{"compound": "amorphous Ga2O3 (a-Ga2O3)", "system": "O atom (neighbours Ga at 1.84 Å (which has 4 O), Ga at 1.95 Å (5 O), Ga at 1.99 Å (6 O)), pristine, quenched model 1", "method": "HSE06 ΔSCF on r2SCAN geometries", "remark": "not checked against measurements; a learned potential made the glass", "O 1s core-level binding energy shift relative to the O average in the defect-free film [eV]": -0.36}
{"compound": "SiO2 film on the Si(110) substrate", "system": "O atom (bonded to 2 Si at 1.61 to 1.64 Å with an angle of 153°; 0.4 Å into the amorphous SiO2 from the interface) in a stack", "method": "r2SCAN ΔSCF on HSE06 geometries", "remark": "atoms' shifts narrowly missed their lab check; one small model of the interface", "ΔBE(O 1s) vs. the amorphous SiO2 interior mean [eV]": -0.96}
{"compound": "amorphous InGaZnO_x (In/Ga/Zn molar ratio 10/1/1)", "system": "O atom (of a hydroxyl; neighbours In at 2.08 Å (which has 5 O), In at 2.20 Å (6 O), In at 2.58 Å (7 O); H at 0.990 Å; 0.99 Å from the defect) at interstitial H (charge -1; as a hydroxyl; nearest metals In at 2.6 Å, In at 2.7 Å, In at 2.7 Å, In at 2.8 Å and In at 2.9 Å)", "method": "LAK ΔSCF on r2SCAN geometries", "remark": "a learned potential made the glass; it may ionize in a larger cell; metals trap two of the electrons, and in HSE06 such forms are almost never as stable as charge +1; without the cell's charged background, about 0.2 eV higher per unit of positive charge", "O 1s core-level binding energy shift relative to the O average in the defect-free film [eV]": 0.53}
{"compound": "amorphous ZrO2 on amorphous Al2O3", "system": "O atom (bonded to 4 Al at 1.85 to 1.91 Å; 4.5 Å from the defect's centre; 3.5 Å into the amorphous Al2O3 from the interface) at an O vacancy (charge +2; 5.2 Å into the amorphous Al2O3 from the interface) in a stack", "method": "HSE06 ΔSCF", "remark": "atoms' shifts narrowly missed their lab check; one small model of the interface; includes a wider rearrangement of the stack", "O 1s core-level shift (CLS) referenced to the same atom in the defect-free cell [eV]": 1.95}
{"compound": "amorphous InGaZnO_x (In/Ga/Zn molar ratio 2/2/1)", "system": "O atom (neighbours Ga at 1.84 Å (which has 4 O), In at 2.20 Å (6 O), In at 2.32 Å (6 O), In at 2.40 Å (5 O)), pristine, quenched model 3", "method": "LAK ΔSCF on r2SCAN geometries", "remark": "not checked against measurements; a learned potential made the glass", "O 1s core-level binding energy shift relative to the O average in the defect-free film [eV]": 0.16}
{"compound": "a-InGaZnO4 at a low density of 5.24 g/cm³", "system": "O atom (neighbours Ga at 1.92 Å (which has 4 O), In at 2.16 Å (4 O), In at 2.37 Å (6 O), Zn at 2.37 Å (4 O); 2.19 Å from the defect) at an O vacancy (charge +2; the missing O was bonded to 1 In and 2 Ga; nearest metals Ga at 1.9 Å, Ga at 2.0 Å, In at 2.6 Å, In at 3.0 Å and Zn at 3.5 Å)", "method": "r2SCAN ΔSCF", "remark": "not checked against measurements; a learned potential made the glass; without the cell's charged background, about 0.2 eV higher per unit of positive charge", "O 1s core-level binding energy shift relative to the O average in the defect-free film [eV]": 0.56}
{"compound": "clean GaN(10-10)", "system": "O atom (in ClMoO2; bonded to Mo, and to Ga of the surface) of the adsorbed product of the step MoO2Cl2 → MoO2Cl* + Cl*, 1.01 nm⁻² coverage", "method": "PBEsol ΔSCF on r2SCAN+rVV10 geometries", "remark": "not checked against measurements; the product may have lower forms; less sure, as electrons probably drifted into a level that the hole pulls down", "O 1s binding energy shift relative to O bonded to Mo in gas-phase MoO2Cl2 [eV]": -2.68}
{"compound": "amorphous InGaZnO_x (In/Ga/Zn molar ratio 1/1/2)", "system": "O atom (neighbours Ga at 1.80 Å (which has 4 O), Ga at 2.06 Å (6 O), In at 2.11 Å (5 O); 3.51 Å from the defect) at an O vacancy (charge 0; the missing O was bonded to 1 In, 1 Ga and 2 Zn; nearest metals Zn at 1.6 Å, Zn at 1.7 Å, In at 2.1 Å, Ga at 2.9 Å and Ga at 3.7 Å)", "method": "r2SCAN ΔSCF", "remark": "not checked against measurements; a learned potential made the glass; includes a lasting rearrangement of the glass", "O 1s core-level binding energy shift relative to the O average in the defect-free film [eV]": -0.14}
{"compound": "amorphous InGaZnO_x (In/Ga/Zn molar ratio 2/1/2)", "system": "O atom (neighbours Ga at 2.01 Å (which has 6 O), In at 2.17 Å (6 O), Zn at 2.22 Å (5 O), In at 2.26 Å (5 O)), pristine, quenched model 4", "method": "HSE06 ΔSCF on r2SCAN geometries", "remark": "not checked against measurements; a learned potential made the glass", "O 1s core-level binding energy shift relative to the O average in the defect-free film [eV]": -0.30}
{"compound": "amorphous InGaZnO_x (In/Ga/Zn molar ratio 4/1/1)", "system": "O atom (neighbours Ga at 1.92 Å (which has 6 O), Zn at 1.95 Å (4 O), In at 2.04 Å (6 O); 3.36 Å from the defect) at an O vacancy holding two H (charge 0; as two H on metals; the missing O was bonded to 3 In and 1 Zn; nearest metals In at 2.1 Å, In at 2.1 Å, In at 2.1 Å, In at 3.3 Å and In at 3.8 Å)", "method": "r2SCAN ΔSCF", "remark": "not checked against measurements; a learned potential made the glass; includes a lasting rearrangement of the glass", "O 1s core-level binding energy shift relative to the O average in the defect-free film [eV]": -0.20}
{"compound": "SiO2 (amorphous, 4.1 surface OH per nm²)", "system": "O atom (in a molecule with no bond to the surface; bonded to H and C; donating an H bond to O) of intact adsorbed EtCOOH, 0.69 nm⁻² coverage", "method": "HSE06 ΔSCF on r2SCAN+rVV10 geometries", "remark": "not checked against measurements; one small patch, and a learned potential made the glass; the surface is metastable, as it has a lower form", "core-level O 1s binding-energy shift (relative to O bonded to H and C in gaseous EtCOOH) [eV]": -0.82}
{"compound": "a-HfO2/a-InGaZn4O7 stack", "system": "O atom (bonded to 3 Zn at 1.92 to 2.22 Å and 1 Hf at 2.17 Å; 3.3 Å from the defect's centre; 1.2 Å into the amorphous InGaZn4O7 from the interface) at an O vacancy with added 2 H (charge +2; 0.1 Å into the amorphous InGaZn4O7 from the interface) in a stack", "method": "PBEsol ΔSCF on HSE06 geometries", "remark": "atoms' shifts narrowly missed their lab check; one small model of the interface; includes a wider rearrangement of the stack", "O 1s binding energy shift relative to the average inside the defect-free amorphous InGaZn4O7 [eV]": 0.28, "initial-state O 1s CLS vs. the mean line of the defect-free a-InGaZn4O7 interior [eV]": 0.29, "total minus initial-state O 1s BE shift, both measured from the mean line inside the amorphous InGaZn4O7 with the defect absent [eV]": -0.01}